the study of adsorption in HSE06+D4 (starting from r²SCAN's structures) predicts that the (100) MnGa3O6 surface (space group P-1) (slab: large) has a HSE06-D4 adsorption energy of OH of 1.34 eV.
the study of adsorption in HSE06+D4 (starting from r²SCAN's structures) predicts that the (11-26) perovskite HgTiO3 surface (space group R-3c) (slab: large) has a HSE06-D4 adsorption energy of OH of 1.66 eV.
the study of adsorption in HSE06+D4 (starting from r²SCAN's structures) predicts that the (101) anatase TiO2 surface (slab: large) has a HSE06-D4 adsorption energy of OH of 2.56 eV.
the study of adsorption in HSE06+D4 (starting from r²SCAN's structures) predicts that the (31-1) Mg3Os2O8 surface (space group C2/m) (slab: large) has a HSE06-D4 adsorption energy of OH of 0.34 eV.
the study of adsorption in HSE06+D4 (starting from r²SCAN's structures) predicts that the (10-14) surface of rhombohedral LaAlO3 (space group R-3c) (slab: large) has a HSE06-D4 adsorption energy of OH of 1.11 eV.
the study of adsorption in HSE06+D4 (starting from r²SCAN's structures) gives the (001) AuHf30SbC15TeBr28 surface (space group Cm) a HSE06-D4 adsorption energy of OH of -0.23 eV.
the study of adsorption in HSE06+D4 (starting from r²SCAN's structures) predicts that the (110) Ag2O3 surface (space group Fdd2) has a HSE06-D4 adsorption energy of OH of -0.02 eV.
the study of adsorption in HSE06+D4 (starting from r²SCAN's structures) gives the (0001) NiHfW3O12 surface (space group R-3) (slab: large) a HSE06-D4 adsorption energy of OH of 1.54 eV.